Simulation summary

crystal  case  functional  remark  C$\bar{1}$3 Fermi-contact coupling constant of the atom with the highest spin density, charge state +1 [MHz]
O vacancy with added 2 H near the interface of nitrided SiO2 on the polar faces of 4H-SiC  0.9 Å into the amorphous SiO2 from interface 1, the Si face, (0001), of 4H-SiC against nitrided SiO2  hybrid DFT (HSE06)  one site in one model; this method missed its lab check  91.8